Relaxed structures from a DFT study of the gas-phase ligand exchange Zr(N(CH3)2)4 + Si2H6 → ZrH(N(CH3)2)3 + CH3N(CH3)SiH2SiH3

They can include metastable forms and fragments. Learned potentials proposed many of the starting structures.

The products' complex (8 C, 30 H, 4 N, 2 Si and 1 Zr atoms, singlet), relaxed in ωB97X-D3(BJ):
45
pbc="F F F"
Zr 0.175 0.382 -0.05
C -0.537 2.978 1.51
H -0.777 3.253 0.472
H -1.449 3.139 2.119
H 0.236 3.68 1.882
N -0.089 1.6 1.575
C 0.229 1.189 2.925
H -0.644 1.283 3.603
H 1.052 1.789 3.362
H 0.547 0.133 2.952
C 1.15 2.509 -1.659
H 1.883 2.355 -2.476
H 0.79 3.555 -1.714
H 1.711 2.414 -0.709
N 0.057 1.554 -1.709
C -0.7 1.62 -2.935
H -1.506 0.873 -2.921
H -1.161 2.617 -3.079
H -0.063 1.424 -3.822
C 2.962 -0.596 0.989
H 3.224 -1.666 1.129
H 2.486 -0.251 1.922
H 3.916 -0.041 0.887
N 2.092 -0.385 -0.146
C 2.709 -0.793 -1.391
H 2.058 -0.546 -2.244
H 2.904 -1.886 -1.424
H 3.679 -0.283 -1.554
C 0.167 -2.566 1.401
H 0.984 -2.785 0.701
H 0.604 -2.156 2.326
H -0.351 -3.509 1.647
N -0.754 -1.592 0.801
C -1.906 -1.34 1.68
H -2.562 -0.586 1.224
H -1.569 -0.959 2.656
H -2.487 -2.265 1.851
Si -3.413 -1.799 -1.727
H -4.288 -1.277 -0.64
H -4.014 -3.072 -2.221
H -3.419 -0.808 -2.836
Si -1.248 -1.986 -0.907
H -0.128 -1.539 -1.804
H -0.969 -3.478 -0.845
H -1.58 -0.183 -0.802
